Simulation summary

| Formula | Symmetry | Case | Method | Remark | Result |
|---|---|---|---|---|---|
| c-In2O3 | - | N_i, spin-polarized, total moment 2 μB at charge state +1 and 1 μB at charge state 0 | r2SCAN | such energies were too low in their lab check | vertical photoionization energy for electron emission from charge state 0 1.10 eV |
| HfZrO4 | Pc | Si on Hf's site, net spin 0 μB at charge 0 and 1 μB at charge -1, in a metastable form at charge 0 | HSE06 | such energies were too low in their lab check | vertical photoionization energy for electron emission from charge state -1 2.88 eV |
| rutile O2Ti | - | V_Ti, spin-polarized, total moment 1 μB at charge state -3 and 0 μB at charge state -4 | HSE06 | one charge is never the lowest (negative U); an unsure charge correction; depends on the cell's size; the host also self-traps holes; such energies were too low in their lab check | vertical hole photoionization energy of the defect in charge state -3 1.91 eV |
| alpha-Al2O3 | - | Mo_Al, spin-polarized, total moment 1 μB at charge state -2 and 0 μB at charge state -3 | HISS | such values missed their lab check | vertical photoionization energy for electron emission from charge state -3 1.80 eV; Eem for hole capture at q = -3 (vertical, if radiative) 7.64 eV |
| beta-Ga2O3 | - | Se_O, O site, CN = 3 (Ga), d_avg = 1.91 Å, M = 0 μB (q = +4), 1 μB (q = +3), metastable at q = +4 | HSE06 | it has rearranged away from the named sites; one charge is never the lowest (negative U); an unsure charge correction; the host also self-traps holes; such energies were too low in their lab check | vertical hole photoionization energy of the defect in charge state +4 3.58 eV |
| CuAu-I ordered As2GaIn | - | Sb_Ga, spin-polarized, total moment 0 μB at charge state +2 and 1 μB at charge state +1 | HISS | such values missed their lab check | vertical photoionization energy for electron emission from charge state +1 0.46 eV; Eem for hole capture at q = +1 (vertical, if radiative) 0.48 eV; vertical hole photoionization energy of the defect in charge state +2 0.91 eV |
| wurtzite AlN | P63mc | W on Al's site, net spin 4 μB at charge -1 and 5 μB at charge -2 | r2SCAN | such energies were too low in their lab check | vertical photoionization energy for electron emission from charge state -2 1.31 eV; Eem for hole capture at q = -2 (vertical, if radiative) 3.60 eV |
| cubic diamond (C) | - | Zr_C, spin-polarized, total moment 0 μB at charge state 0 and 1 μB at charge state -1 | DD-r2SCAN | such values missed their lab check | vertical photoionization energy for electron emission from charge state -1 0.73 eV; Eem for hole capture at q = -1 (vertical, if radiative) 4.86 eV |
| MgO | - | O_i, spin-polarized, total moment 1 μB at charge state -1 and 0 μB at charge state -2 | HISS | one charge is never the lowest (negative U); such values missed their lab check | vertical photoionization energy for electron emission from charge state -2 5.13 eV; Eem for hole capture at q = -2 (vertical, if radiative) 2.68 eV |
| hexagonal La2O3 | P-3m1 | Co on La's site, net spin 5 μB at charge +1 and 4 μB at charge 0 | HISS | the host also self-traps holes; such values missed their lab check | vertical hole photoionization energy of the defect in charge state +1 2.24 eV |
| cubic O3Y2 | Ia-3 | Cl_O, spin-polarized, total moment 1 μB at charge state 0 and 2 μB at charge state -1 | HISS | such values missed their lab check | vertical photoionization energy for electron emission from charge state -1 1.97 eV |
| Si | - | nearest-neighbor Bi_Si–Bi_Si pair, spin-polarized, total moment 1 μB at charge state +1 and 0 μB at charge state 0 | r2SCAN | one charge is never the lowest (negative U); it has rearranged away from the named sites; the pair isn't bound at some charges; such energies were too low in their lab check | vertical photoionization energy for electron emission from charge state 0 0.49 eV; Eem for hole capture at q = 0 (vertical, if radiative) 0.29 eV |